First-principles data

In2Te4V (space group P-3m1), absolute temperature 300 K; r2SCAN+rVV10; median speed (heat carriers along the best direction): 1.3 km/s; median lifetime (heat carriers along the best direction): 32 ps